{"formula": "m-ZrO2", "case": "Zr_i defect, charge +3, spin 1/2, about C1 symmetry, nucleus: Zr with 7 O at 2.01 to 2.36 Å and 1 Zr at 2.57 Å, 2.57 Å from the atom with the most spin", "xc": "r²SCAN on HSE06 geometries", "remark": "hardly checked against measurements for such a metal; much of the isotropic part may be the PAW potential's error; the isotropic part is numerically unsure by about 3 MHz; the orbital term is left out, and may be large; the isotropic part lacks core polarization; in a test radical the isotropic part was over 25% off the all-electron value", "⁹¹Zr isotropic hyperfine coupling constant [MHz]": 15.8}